Compound & Symmetry & Theory & Result \\
\hline
trigonal Rb₂Sc₄O₇ & P3̄1m & DFT-r2SCAN & me* in the ab plane 1.9 m_0; electron effective mass along the c axis 1.0 m_0 \\
trigonal NaRhSe₂ & P3̄m1 & DFT-r2SCAN & me* in the ab plane 0.30 m_0; electron effective mass along the c axis 0.45 m_0 \\
orthorhombic Mg₂CdZn₂Se₅ & Imm2 & r²SCAN+rVV10 & a-axis electron effective mass 0.16 m_0; electron effective mass along [010] 0.18 m_0; electron effective mass along the c axis 0.18 m_0 \\
6H-cesium nickel trifluoride & - & r²SCAN+U & me* in the ab plane 4.5 m_0; electron effective mass along the c axis 21 m_0 \\
monoclinic CsLiCoBr₄ & P2₁/m & r²SCAN+U+rVV10 & me* along [101] 15 m_0; electron effective mass along [010] 27 m_0 \\
CuRuO3F & P-1 & DFT-r2SCAN & effective mass of electrons at an angle of 2° to the crystallographic a axis 0.62 m_0; electron effective mass at 15° from [011] 2.7 m_0; me* at 20° from the ab-plane normal 5.4 m_0 \\
Cs3Rb(O2)4 & I-42m & r²SCAN+rVV10 & me* in the ab plane 18 m_0 \\
orthorhombic NiPd₃O₆ & Cmmm & r²SCAN+U & electron effective mass along [010] 0.53 m_0; a-axis electron effective mass 0.72 m_0; electron effective mass along the c axis 1.1 m_0 \\
monoclinic LiBrF₆ & C2/m & r²SCAN+rVV10 & electron effective mass at 3° from [101] 1.3 m_0; electron effective mass at 3° from [101̄] 4.8 m_0; electron effective mass along [010] 15 m_0 \\
monoclinic bismuth titanate & Cc & DFT-r2SCAN & electron effective mass along the c axis 0.91 m_0; electron effective mass along [010] 1.0 m_0 \\
monoclinic Ba₃AgSi₂O₈ & C2/m & DFT-r2SCAN & electron effective mass along [010] 3.4 m_0; electron effective mass at 14° from [101] 3.5 m_0; conduction-band effective mass at 21° from the c axis 28 m_0 \\
trigonal Tl₂TiF₆ & P3̄m1 & DFT-r2SCAN & me* in the ab plane 14 m_0; electron effective mass along the c axis 42 m_0 \\
Tl3Er2YSe6 & C2/m & r²SCAN+rVV10 & a-axis electron effective mass 0.76 m_0; electron effective mass along [010] 0.77 m_0; conduction-band effective mass normal to the (001) plane 0.93 m_0 \\
rhombohedral tin(IV) sulfide & R3̄m & r²SCAN+rVV10 & me* in the ab plane 0.37 m_0; electron effective mass along the c axis 2.2 m_0 \\
trigonal PbNdInCl₆ & P3̄1c & r²SCAN+rVV10 & me* in the ab plane 4.8 m_0; electron effective mass along the c axis 2.4 m_0 \\
triclinic PbZnBP₂O₉ & P1̄ & DFT-r2SCAN & effective mass of electrons at an angle of 7° to the crystallographic a axis 11 m_0; me* at 4° from the ab-plane normal 33 m_0; electron effective mass me* (7° off the b-axis) 44 m_0 \\
trigonal Tb₂GeBr₂ & P3̄m1 & r²SCAN+rVV10 & me* in the ab plane 0.21 m_0; electron effective mass along the c axis 1.1 m_0 \\
rhombohedral RhTe₆Br₃ & R3̄c & r²SCAN+rVV10 & me* in the ab plane 0.80 m_0; electron effective mass along the c axis 0.31 m_0 \\
orthorhombic RbAu₂SbSe₄ & I222 & r²SCAN+rVV10 & a-axis electron effective mass 0.66 m_0; electron effective mass along the c axis 0.80 m_0; electron effective mass along [010] 0.87 m_0 \\
monoclinic YScSe₃ & C2/m & r²SCAN+rVV10 & me* along [101̄] 0.33 m_0; me* along [101] 0.46 m_0; electron effective mass along [010] 0.63 m_0 \\
monoclinic Sr₂LaInSe₄ & P2/m & r²SCAN+rVV10 & me* along [101] 0.37 m_0; electron effective mass along [010] 0.37 m_0; electron effective mass at 2° from [101̄] 4.0 m_0 \\
orthorhombic CsHg₂AlSe₄ & I222 & r²SCAN+rVV10 & a-axis electron effective mass 0.19 m_0; electron effective mass along [010] 0.30 m_0; electron effective mass along the c axis 0.42 m_0 \\
rhombohedral AcMgPbI & R3̄m & r²SCAN+rVV10 & me* in the ab plane 0.46 m_0; electron effective mass along the c axis 0.54 m_0 \\
orthorhombic YAlS₃ & Pnma & DFT-r2SCAN & electron effective mass along [010] 0.64 m_0; electron effective mass along the c axis 0.84 m_0; a-axis electron effective mass 1.1 m_0 \\